Calculated properties

formula	case	functional	remark	result
AlN(0001), with NH2 on three in four of the top Al atoms and NH3 on the rest	reaction N-H* + HfCp(NMe2)3 → N-Hf(C5H5)(NMe2)2* + HNMe2 (HfCp(NMe2)3 = (cyclopentadienyl)tris(dimethylamido)hafnium), 1.00 nm² cell	r²SCAN+rVV10	the polar slab has an unscreened field	lower limit of the transition-state imaginary frequency 769 cm⁻¹; ΔE$_{ZPE}$ of the transition state with respect to the isolated reactants -0.05 eV
a-SiO$_2$ slab with 4.1 surface OH per nm²	reaction O-H* + Ru(EtCp)2 → O-Ru(EtCp)* + EtCpH (Ru(EtCp)2 = bis(ethylcyclopentadienyl)ruthenium) at a full inhibitor layer of tris(dimethylamino)(methyl)silane (bound by SiMe(NMe2)3 + H* → SiC5H15N2* + C2H7N; 1.4 per nm²), 1.45 nm² surface unit cell, gas-phase pressure of 10 Pa	transition-state theory on optB88-vdW//r²SCAN+rVV10	not checked against measurements; one patch of a glass that a learned potential made; the product can fall back, so it assumes a further step that takes 1 s; the slab has a lower form; with estimated vibrations	log10 of the net rate per site in s⁻¹ at 150 °C, ignoring competing reactions -20.6; log10 of the net rate per site in s⁻¹ at 250 °C, ignoring competing reactions -17.0; log10 of the net rate per site in s⁻¹ at 350 °C, ignoring competing reactions -14.3